First-principles data

LaP5 (lanthanum pentaphosphide) in No. 11, (001) plane strained biaxially by +1.5%, remaining dimensions unchanged
functional: MACE-MPA-0+D3(BJ) (machine-learned potential)
remark: doubtful: it relaxed to a cell whose proportions differ from the given one's by over 8%
strain energy Es: 3.911 meV/atom
mean in-plane normal stress in the tension-positive convention: 2.072 GPa